When benitoite (TiBaSi₃O₉) is calculated with DFT-HSE06, the calculated VBM–CBM gap is 5.04 eV. We ran DFT-r2SCAN on beryllium arsenide (Be₃As₂) (No. 206) (no spin) and found that its calculated VBM–CBM gap is 1.08 eV.